[LAK on r2SCAN geometries] amorphous InGaZnO4 of low density (5.53 g/cm³), O atom (bonded to 1 In, 1 Ga and 1 Zn; to 1 In, 1 Ga and 2 Zn without the defect; 3.09 Å from the defect) at an O vacancy (charge +2; the missing O was bonded to 2 In, 1 Ga and 1 Zn; nearest metals Ga at 2.2 Å, In at 2.3 Å, In at 2.6 Å, Zn at 3.7 Å and Zn at 3.7 Å) (remark: such values missed their lab check; a learned potential made the glass; includes a lasting rearrangement of the glass): C_Q (e²qQ/h) of ¹⁷O = 4.45 MHz